compound, symmetry, case, functional, remark, interstitial Ar–vacancy binding energy without zero-point correction (positive = attractive) [eV], "zero-point-corrected vacancy binding energy E_bind of interstitial Ar (ZPE from r2SCAN, positive when binding is favorable) [eV]"
TiSi (titanium monosilicide), Pnma, "V_Ti–Ar complex, Ar with 7 Si and 4 Ti neighbors", PBEsol on rescaled r2SCAN geometries, "not checked against measurements; the small cell strains the interstitial, raising its energy", 4.43, 4.44
CoSi2 (cobalt disilicide), Fm-3m, "V_Si–Ar complex, Ar with 4 Co and 6 Si neighbors", RPBE on rescaled r2SCAN geometries, not checked against measurements, 2.00, 2.00